Simulation summary

Compound & Space group & System & Method & Remark & Surface energy per unit area [J/m2] \\
\hline
(100)-oriented V5Al3 surface & I-4m2 & 7.4 Å thick & PET-OMAD-S (machine-learned potential) & - & 2.19 \\
BaCaGa & P4/nmm & (101) surface, 8.6 Å film & PBEsol & - & 0.52 \\
(11-20)-oriented SrPdAs surface & P6_3/mmc & 6.4 Å thick & HISS & doubtful: it includes the strain energy of another functional's geometry & 1.03 \\
In6Al7 & R-3m & (10-11) surface, 4.8 Å film & PBEsol & - & 0.72 \\
(100)-oriented Hf2Zn2Ga surface & P4/mbm & 12.8 Å thick & PBEsol & - & 1.91 \\
(110)-oriented TaPd2Cu surface & P4/mmm & 6.0 Å thick & MACE-MPA-0 (machine-learned potential) & - & 1.79 \\
(100)-oriented Nb4N5 surface & I4/m & 13.7 Å thick & TM & doubtful: it includes the strain energy of another functional's geometry & 2.13 \\
PbTi2O5 & Pmmn & (100) surface, 7.4 Å film & r²SCAN & - & 0.74 \\
(100)-oriented HfPd2Cu surface & I4/mmm & 9.8 Å thick & r2SCAN+SOC & doubtful: it includes the strain energy of another functional's geometry & 2.14 \\
(11-20)-oriented HfWN surface & P3m1 & 7.8 Å thick & r2SCAN+D3(BJ) & - & 2.86 \\
BNbO4 & F-43m & (110) surface, 5.4 Å film & vdW-DF2 & doubtful: it includes the strain energy of another functional's geometry & 1.99 \\
(10-10)-oriented Zr2Co3Al surface & P6_3/mmc & 8.7 Å thick & HSE06 & doubtful: it includes the strain energy of another functional's geometry & 2.42 \\
Hf4CN3 & P-3m1 & (10-10) surface, 5.5 Å film & PBEsol & - & 2.55 \\
α-UO3 & P-3m1 & (10-10) surface, 13.0 Å film & PBEsol+U & doubtful: it includes the strain energy of another functional's geometry & 0.64 \\
(100)-oriented La4CoCl5 surface & C2/m & 16.0 Å thick & r²SCAN & - & 0.10 \\
(010)-oriented La3Al2Sn2 surface & Immm & 9.1 Å thick & HSE06 & doubtful: it includes the strain energy of another functional's geometry & 1.18 \\
(010)-oriented TaVGe surface & Pnma & 6.8 Å thick & HISS & doubtful: it includes the strain energy of another functional's geometry & 2.89 \\
(100)-oriented Co3Ga2Ge2 surface & Immm & 5.8 Å thick & r²SCAN & - & 1.34 \\
(10-10)-oriented Mg3TiRh4 surface & R-3m & 5.0 Å thick & LDA & doubtful: it includes the strain energy of another functional's geometry & 2.37 \\
PdWP2 & P63/mmc & (10-10) surface, 11.8 Å film & r2SCAN+SOC & doubtful: it includes the strain energy of another functional's geometry & 1.47 \\
(001)-oriented LiAs surface & P2_1/c & 9.4 Å thick & PBEsol & - & 0.33 \\
(001)-oriented LaBi2Sb2 surface & Cmcm & 4.7 Å thick & HSE06 & doubtful: it includes the strain energy of another functional's geometry & 0.47 \\
(110)-oriented Tl4InBr5 surface & I4/m & 7.3 Å thick & r2SCAN+SOC & doubtful: it includes the strain energy of another functional's geometry & 0.12 \\
Ca4PdAu2Ag & R-3m & (11-20) surface, 5.0 Å film & r²SCAN & - & 0.63 \\
(101)-oriented KRh2P2 surface & I4/mmm & 11.1 Å thick & LDA & doubtful: it includes the strain energy of another functional's geometry & 1.21 \\
(10-10)-oriented CaVGe3 surface & P6_3/mmc & 5.3 Å thick & r²SCAN & - & 1.01 \\
Ti2NbC & C2/m & (110) surface, 10.3 Å film & rev-vdW-DF2 & doubtful: it includes the strain energy of another functional's geometry & 2.50 \\
(111)-oriented Hf6Al2N surface & Fm-3m & 20.1 Å thick & r²SCAN & - & 1.98 \\
Y4CS3 & I4/mmm & (100) surface, 8.1 Å film & PBEsol & - & 0.71 \\
(010)-oriented Ca2PdAu surface & P2_1/m & 4.5 Å thick & HSE06 & doubtful: it includes the strain energy of another functional's geometry & 0.79 \\
(100)-oriented Rh3Sn4 surface & C2/m & 12.5 Å thick & SCAN+rVV10 & doubtful: it includes the strain energy of another functional's geometry & 1.74 \\
Ga5PAs2Sb2 & I-4m2 & (100) surface, 4.1 Å film & PBEsol & - & 0.52 \\